Formula	Symmetry	Case	Functional	Remark	Result	measured
tetragonal Cu1 In1 Mn2 Te4	I-42m	-	PBEsol	-	formation energy per atom -0.09 eV per atom	-
tetragonal Si2 Ti3	P4/mbm	-	HSE06	-	formation energy per atom -0.83 eV per atom	-
orthorhombic La1 Pt2 Sc1	Amm2	-	HISS	-	average DOS within approximately ±0.2 eV of the Fermi level 0.458 states/eV per atom; average Fermi velocity 4.974 10⁵ m/s	-
3R-NbS2	R3m	-	rev-vdW-DF2	-	calculated band gap 0.00 eV	NbS2 (phase not stated): band gap = 0 eV (a metal, no gap)
cubic Ga1 Li3	Fm-3m	-	PBEsol	-	atomic volume 15.6 Å^3/atom	-
rhombohedral Cl6 Cu1 Na2 Sn1	R3	-	HSE06	-	calculated band gap 0.00 eV	-
ReB2-type RuB2	P63/mmc	-	WC	-	average DOS within approximately ±0.2 eV of the Fermi level 0.365 states/eV per atom	-
tetragonal Al4 Ni5 Si1	P4/mmm	-	LDA	doubtful: it includes the strain energy of another functional's geometry	formation energy per atom -0.64 eV per atom	-
VPt	P4/mmm	+2% uniaxial strain along [001], other dimensions held	PET-OMat-S (machine-learned potential)	without LO-TO splitting	maximum zone-center phonon frequency (no LO-TO splitting) 203 1/cm	-
Ba2SrAs2	P-3m1	+1.5% biaxial strain in the (0001) plane, other dimensions held	r2SCAN	without LO-TO splitting	maximum zone-center phonon frequency (no LO-TO splitting) 135 1/cm	-
trigonal Cd1 Hg3 Te8 Zn4	P3m1	-	r2SCAN	-	average electron effective mass 0.05 m0	-
Cs2MgC2O6	R-3m	-	AM05	doubtful: it includes the strain energy of another functional's geometry	formation energy per atom -1.92 eV per atom	-
Pb4SSe2Te	C2/m	-	HISS	-	atomic volume 29.6 Å^3/atom	-
trigonal Ga2 N1 Ti6	P-3m1	-	LDA	-	average DOS within approximately ±0.2 eV of the Fermi level 1.108 states/eV per atom	-
monoclinic Cl6 Ge2 Sr1	C2/m	-	HSE06	-	average electron effective mass 0.61 m0	-
orthorhombic Co1 Ir1 Mo1 W1	Pmmm	+1.2% isotropic strain within the (001) plane	r2SCAN+SOC	-	calculated band gap 0.00 eV	-